We ran r2SCAN+rVV10 on a sheet of MnGeS4 (C2/m) (1 layer) and found that its average DOS within approximately ±0.2 eV of the Fermi level is 0.123 states/eV per atom, its degree of spin polarisation around E_F is 18.24 % and its largest atomic spin magnetic moment is 3.065 μB.

We ran PBEsol+SOC on NdTlS2(11-20) (R-3m) (slab thickness = 4.1 Å) and found that its ionization energy is 4.5 eV.

When Ge_Ga (site 1 of 2) in In4Ga2PAs5 (Pm) (dopant: Ge, 12.5%) is calculated with LDA, the calculated ε(lowest unoccupied) − ε(highest occupied) is 0.000 eV.

When v_B⁰ in ScRh3B2 (P6/mmm) (pure-element reservoirs, 36-atom supercell) is calculated with PBEsol, the defect formation enthalpy ΔH_f is 0.7 eV.

We ran PBEsol+DMFT on MnAl2 (Fddd) and found that its largest long-lived d-shell local moment in the paramagnetic state is 1.405 μB and its highest instantaneous on-site magnetic moment of the d electrons is 2.378 μB.

When a freestanding sheet of ScSeCl (Pmmn) (layer number N = 1) is calculated with r²SCAN (remark: doubtful: it includes the strain energy of another functional's geometry), the ΔE_f is -2.2 eV per atom.

We ran optB88-vdW on v_Mo⁰ in ZnMoN2 (P63mc) (pure-element reservoirs, 32-atom supercell) (remark: doubtful: it includes the strain energy of another functional's geometry) and found that its defect formation enthalpy ΔH_f is 6.8 eV.

We ran HSE06 on Rb3LuF6(0 1 0) (C2/m) (slab thickness = 6.6 Å) and found that its surface energy is 0.2 J/m^2.

We ran vdW-DF on PbF3 (I4/mmm) (remark: doubtful) and found that its hole conductivity effective mass (directional harmonic mean) is 0.934 m_0.

We ran HSEsol on SrIrSi(1 0 0) (P4/nmm) (slab thickness = 6.1 Å) and found that its average DOS within approximately ±0.2 eV of the Fermi level is 0.271 states/eV per atom.

We ran PBEsol on Ca2AuGa (Fm-3m) and found that its bulk modulus B is 50 GPa.

We ran HSE06 on ordered Hf0.5Zr0.5Zn2(1 0 0) (Immm) (slab thickness = 8.5 Å) and found that its calculated bandgap energy is 0.0 eV.

We ran HISS on a film with its surfaces parallel to the (010) planes of PtNi2 (thickness ~11 Å, Pd replacing the outermost Ni atoms) (remark: doubtful: the cells may be in different spin or electronic states, so their differences needn't come from the stated change) and found that its average DOS within approximately ±0.2 eV of the Fermi level is 0.189 states/eV per atom, its degree of spin polarisation around E_F is 11.67 % and its largest atomic spin magnetic moment is 1.412 μB.

We ran LDA on ScSb3Se4TeS (Pm) (remark: doubtful: the gap is so narrow that the bands may be inverted) and found that its m_e* is 0.32 m_0.

When a sheet of Bi2O2BrI (P4mm) (2 layers) is calculated with r2SCAN+D3(BJ) (remark: doubtful), the electron affinity (EA) is 5.0 eV.

When VIr2 (I41/amd) is calculated with r2SCAN+D3(BJ)-ATM, the average volume per atom is 14 Å^3/atom.

When the (110) surface of Rh3Ni (Pmmm) (4.3 Å film) is calculated with LDA (remark: doubtful: it includes the strain energy of another functional's geometry), the surface energy is 2.7 J/m^2.

We ran PBEsol on I_Se in a sheet of ordered GaSe0.5S0.5 (1-in-8 replacement) and found that its M_tot per cell is 1 μB and its largest atomic spin magnetic moment is 0.111 μB.

We ran LDA on a freestanding sheet of Ge2Te3 (P-31m) (2 layers thick) and found that its vacuum work function is 5.2 eV.

We ran PBEsol on a film with its surfaces parallel to the (110) planes of Sr2PdCuAs4 (around 8 Å in thickness, indices relative to the ordered structure's axes, outermost Pd exchanged for Co) and found that its vacuum work function is 3.7 eV.

When Pt substituting for Rh in SrRhZnIn (R3m) (1 in 8) is calculated with r²SCAN, the substitution energy E_sub is -0.9 eV.

We ran GAM on Rb_Ba in BaCa2Au2 (Cmc21) (1-in-6 replacement) (remark: doubtful: it includes the strain energy of another functional's geometry) and found that its substitution energy E_sub is 0.8 eV.

We ran PBEsol on In7NP6 (Cm) and found that its calculated ε(lowest unoccupied) − ε(highest occupied) is 0.000 eV.

When CaRhIrSn2 (P4/nmm) is calculated with HSE06, the average DOS within approximately ±0.2 eV of the Fermi level is 0.340 states/eV per atom.